Calculations on ScAl (CsCl type) (1 1 1) APB, Al-rich, displacement vector 1/2[1 $\bar{1}$ 1] with PBEsol (remark: not checked against measurements) yield an APB energy, Al-rich limit (μ_Al of elemental Al) of 0.464 J/m2.